Calculated properties

crystal  space group  case  method  remark  result
a-In-Ga-Zn-O (In:Ga:Zn = 5:1:6) containing an O_i defect  -  charge -1, with O bonded to Zn at 2.04 Å, In at 2.18 Å  r2SCAN  a learned potential made the glass  net atomic charge of that O from Bader analysis -0.89 e
aqueous [WOF4(OH)]⁻ ion  -  octahedral, S = 0  B3LYP-D4/C-PCM with no outer waters  -  maximum harmonic vibrational wavenumber 3755 cm-1
amorphous In-Ga-Zn oxide (In:Ga:Zn = 2:1:1)  -  O atom (bonded to 2 In and 1 Ga at 1.83 to 2.14 Å), defect-free, quenched sample 4  HSE06 on r2SCAN geometries  such values missed their lab check; a learned potential made the glass  C_Q(¹⁷O) 6.55 MHz
wurtzite AlN(0001) thin-film capacitor with its top and bottom Pt(111) electrodes shorted together  -  thickness 16 cation planes, fcc-Pt strained in plane to the ferroelectric, atomically sharp interfaces, monodomain, plane index increasing along P  r2SCAN+rVV10  not checked against measurements; an electrode reconstructed  plane-resolved DOS at E = EF in cation plane no. 13 8.8e-05 per eV per cation; plane-resolved DOS at E = EF in cation plane no. 14 0.00051 per eV per cation; plane-resolved DOS at E = EF in cation plane no. 15 0.0049 per eV per cation; plane-resolved DOS at E = EF in cation plane no. 16 0.0096 per eV per cation
O + Ar system (two neutral atoms in free space)  -  state: lowest found, energy reference: free atoms  scalar-relativistic LDA  not checked against measurements  interaction energy ΔE_int at 2.4 Å -0.138 eV; interaction energy ΔE_int at 2.6 Å -0.136 eV; interaction energy ΔE_int at 2.8 Å -0.108 eV
the aqueous cleavage of the Si-Si bond of SiH(SiH3)(OH)-SiH3 (a cluster model of silicon) by water (helped by H3PO4)  -  3 further explicit waters, etchant at 1 mol/L, associative path  DLPNO-CCSD(T)/CBS//B3LYP-D4 plus ωB97M-V/SMD solvation  this method missed its lab check  Gibbs free energy of association of the separated reactants into the reactant complex at 25 °C 17.5 kJ/mol; Gibbs free energy difference ΔG at 25 °C of transition state 1 (Si-O formation accompanied by H transfer) with respect to the sum of the isolated reactants 107.2 kJ/mol; Gibbs free energy of the intermediate (adduct) relative to the separated reactants at 25 °C 106.5 kJ/mol; TS2 free energy relative to the sum of the isolated reactants (Si-Si breaking, transfer of 2 H, T = 25 °C) 124.7 kJ/mol; Gibbs free energy of the product complex relative to the separated reactants at 25 °C -62.7 kJ/mol
reactant complex of the gas-phase addition Nb((CH3)3CN)(N(CH3)2)3 + HCl → Nb((CH3)3CNH)(N(CH3)2)3Cl  -  calculated as a singlet  ωB97M-V//ωB97X-D3(BJ)  not checked against measurements  enthalpy minus the summed enthalpies of the isolated reactants, all at 298 K -30.6 kJ/mol
gaseous ZnEt(NEtMe)  -  name: ethyl(ethylmethylamido)zinc  B2GP-PLYP-D3(BJ)//ωB97X-D3(BJ)  not checked against measurements; the ion is at best metastable  AEA -0.37 eV; anion VDE 0.35 eV
α-cristobalite SiO2(101) with 4.9 single Si-OH groups per nm²  -  etch step (*O)3Si(CH3) + F(g) → (*O)3Si(CH2•) + HF(g) (F• taking H), periodic surface cell, 1.63 nm² in area  ωB97M-V//r2SCAN+rVV10  not checked against measurements  ΔE_rxn (separated reactants → separated products) -1.31 eV; ΔE from separated reactants to adsorbed products, prior to desorption -1.84 eV; E_des of the gaseous product 0.54 eV
substitutional Br on one Si site 2.5 Å below the Si-terminated (112) surface of tetragonal MoSi2  -  -  BEEF-vdW on rescaled rev-vdW-DF2 geometries  the same calculation in rev-vdW-DF2 missed its lab check on pure metals  Br_Si defect formation energy with chemical potentials fixed by gas-phase HBr minus ½ H2 for Br and the elemental solid for Si 3.89 eV; solute segregation energy (zero at the corresponding site 4.4 Å deep, negative where this site is more stable) -0.13 eV
gallium antimonide  -  substitutional boron on the gallium site, 1 × 10²⁰ neutral defects per cubic centimeter  PBEsol (partly with r2SCAN force constants) + T-matrix and Boltzmann transport  the same calculation in r2SCAN missed its lab check; the host's gap nearly or wholly closes in this functional  lattice thermal conductivity κL at 300 K in the mass-only approximation for defect scattering 25.9 W/(m K); κ_lat at 300 K with the defect modeled as a pure force-constant perturbation 22.4 W/(m K)
Si(100)-(2×1):H with H–Si–Si–H dimers  -  Cl atom (in ClOS; bonded to S) of reacted SOCl2 (split into ClOS (on Si) and Cl (on Si)), adsorption density 0.85 nm⁻²  PBEsol ΔSCF on r2SCAN+rVV10 geometries  its lab check passed, but had no case like this; other products may be lower; less sure, as electrons probably drifted into a level that the hole pulls down  Cl 2p3/2 XPS binding energy referred to the vacuum level of the surface before adsorption and calibrated to a single measured peak 204.40 eV
the gas-phase dissociation Ge(SiH3)4⁺ → Ge(SiH3)3 + SiH3⁺  -  -  ωB97M-V//ωB97X-D3(BJ)  not checked against measurements  E_diss at 0 K 2.33 eV
gas-phase ion-pair formation e⁻ + ZnMe2(OMe2) → ZnMe(OMe2)⁺ + CH3⁻ + e⁻  -  -  B2GP-PLYP-D3(BJ)//ωB97X-D3(BJ)  not checked against measurements  reaction threshold energy from thermochemistry at 0 K 8.29 eV
copper dialuminide  I4/mcm, No. 140  Pd in solid solution, chemical potentials bounded by the elemental phases or spontaneous vacancy formation, competing compounds not considered  RPBE on r2SCAN geometries  the same calculation in r2SCAN missed its lab check  Cu-rich equilibrium activation enthalpy of diffusion via V_Al, with its most stable site as the zero of energy 1.95 eV; equilibrium activation energy Q for diffusion via Al vacancies in the Al-rich limit, measured from its lowest-energy site 2.86 eV
amorphous Si28B24N54C8H10 cell representing SiBCN with 8 at.% H  -  reaction Si-C + H2 → Si-H + H-C of one molecule with one Si-C bond, attack on Si bonded to 2 N and 2 C, cleaving one typical 1.9 Å bond to C that carries 2 B and 2 Si, at 95°, 115° and 130° to that bond  PBE0-D3(BJ) on r2SCAN+rVV10 geometries  the glass is a bond-switching model; this glass's gap and easiest reactions may be those of defects  calculated supercell bandgap at the Γ point prior to insertion of the molecule 4.30 eV; calculated Eg(Γ) of the cell in the reactant complex 4.18 eV; calculated transition-state band gap at Γ 3.74 eV; calculated supercell band gap at Γ in the product state 4.28 eV